Simulation summary

crystal; space group; system; theory; remark; result
orthorhombic GaAlLiSc2; Pmc2_1; -; r2SCAN; -; E_form -0.39 eV atom⁻¹
orthorhombic CdCu2GeSe2Te2; Fmm2; silver-for-copper substitution, 25% Ag substitution; rSCAN; -; DOS within ~0.4 eV of E_F 0.112 states/eV per atom
rhombohedral LaB2C; R-3m; tantalum-for-lanthanum substitution (3-fold site), substitution level 1/6; PBEsol; -; ΔE_sub 1.74 eV
Pb2Sn2SeTe3; C2/m; (100) surface, 7.3 Å film; BEEF-vdW; doubtful: it includes the strain energy of another functional's geometry; surface energy 0.52 J m-2
monoclinic Sn3Pb4S6Se; Cm; neutral vacancy on the lead sublattice (site 1 of 4), 42-atom host supercell; r2SCAN; -; "mean outward relaxation of the nearest neighbours around the defect 0.174 Å; maximum host-atom displacement Δr_max 0.451 Å"
monoclinic Cd3Mg3S4Te2; Pm; -; PBEsol; -; "calculated largest gap near E_F 0.943 eV; calculated energy gap between occupied and unoccupied states 0.943 eV"
(100) tetragonal UCs2O4 surface; I4/mmm; film 8.7 angstroms in thickness; HSE06; -; surface energy 0.43 J m-2
YAgS2; P3m1; -; r2SCAN; -; "C44 6.40 GPa; Voigt-Reuss-Hill Poisson ratio ν_VRH 0.384; speed of sound (longitudinal, polycrystalline) 4.352 km s⁻¹; transverse acoustic velocity v_T in polycrystalline form 1.889 km s⁻¹; θ_D from elastic constants 222.2 K"
boron carbide (B13C2); -; -; PBEsol+D3; -; DOS within ~0.4 eV of E_F 0.218 states/eV per atom
MgMo4Ir5; P4/mmm; (110) surface, 7.8 Å film; HSE06; -; work function 4.69 eV
AuCoS2; P2/c; (010) surface, 9.9 Å film; r2SCAN+rVV10; -; calculated E_gap 0.00 eV
monoclinic Cd4Mg2S5Se; Cm; neutral native magnesium interstitial, 36-atom host supercell; PBEsol; doubtful; "net spin magnetisation per cell 0.241 Bohr magnetons; maximum spin magnetic moment on a single atom 0.069 Bohr magnetons"
hexagonal CoTi6Sb2; P-62m; -; MS1; -; DOS within ~0.4 eV of E_F 0.957 states/eV per atom
(010) orthorhombic In2Pd surface; Fddd; film 7.4 angstroms in thickness; r2SCAN+SOC; -; work function 4.23 eV
triclinic Cu3As2O8; P-1; bismuth-for-arsenic substitution, substitution level 1/4; r2SCAN; "not the ground state; doubtful: two programs disagree under PBEsol"; net spin magnetisation per cell 6 Bohr magnetons
stannite SnZnCu2S4; -; carbon-for-zinc substitution, substitution level 1/4; r2SCAN; -; "length of lattice vector a 5.465 Å; lattice parameter c 10.30 Å; doped-site bond distance d_avg, averaged over the 4 nearest neighbours 1.863 Å; lattice volume change on a per-atom basis -2.969 %"
rhombohedral Li3Cs3As2; R-3m; -; PBEsol; -; "length of lattice vector a 6.405 Å; lattice parameter c 22.13 Å"
(11-20) trigonal PtBaTeO6 surface; P312; film 5.3 angstroms in thickness; HSE06; doubtful: the cells may differ in a second way, such as a distortion that only some of them made, so their differences needn't come from the stated change; surface energy 1.22 J m-2
YScSb2; P-3m1; -; HSEsol; -; DOS within ~0.2 eV of E_F 0.127 states/eV per atom
(100) monoclinic IrV9 surface; C2/m; film 12.0 angstroms in thickness; MACE-MPA-0 (machine-learned potential); -; surface energy 3.06 J m-2
Ba2MgF6; -; (100) film, about 8 Å thick (on the ordered crystal's own axes), with Br for the outermost F; HSE06; -; calculated E_gap 5.49 eV
MnCr2; -; (0001)-oriented film, parent-cubic {111} orientation, with a thickness of about 12 Å; PBEsol; -; DOS within ~0.2 eV of E_F 1.330 states/eV per atom
rhombohedral Au3Sc4Ge; R-3m; neutral vacancy on the gold sublattice (next to 6 Au and 8 Sc), 32-site supercell, all Δμ = 0 relative to the elemental phases; PBEsol; -; formation energy 2.18 eV
monoclinic SnPbSSe; P2/m; -; HSE06; -; "calculated largest gap near E_F 0.292 eV; calculated energy gap between occupied and unoccupied states 0.292 eV"
hexagonal Zn4Mg6Ba; P-6m2; indium-for-zinc substitution (8-fold site), substitution level 1/12; r2SCAN; -; "length of lattice vector a 7.845 Å; lattice parameter c 4.565 Å; doped-site bond distance d_avg, averaged over the 8 nearest neighbours 2.941 Å; lattice volume change on a per-atom basis 1.444 %"
HfZrBi; Pnma; (100) surface, 11.2 Å film; HSE06; -; work function 3.13 eV
AgCu; R-3m; Ni substituting for Cu (site 2 of 3), 6.67% Ni; PBEsol; -; DOS within ~0.4 eV of E_F 0.323 states/eV per atom
FeCu2Al4; R-3m; (0001) surface, 13.2 Å film; MS-B86bl; -; work function 4.27 eV
CrPdP; -; (10-10) film, about 11 Å thick; r2SCAN; -; net magnetization 1.10 μB per atom
(100) Ruddlesden–Popper TiLaNaO4 surface; -; film 7.5 angstroms in thickness; AM05; -; ionization energy 4.84 eV
orthorhombic PbSrGe; Pnma; -; MACE-MPA-0 (machine-learned potential); -; E_form -0.37 eV atom⁻¹
rhombohedral NbSc6O12; R-3; neutral vacancy on the oxygen sublattice (4-fold site), 38-site supercell, all Δμ = 0 relative to the elemental phases; r2SCAN; -; formation energy -0.74 eV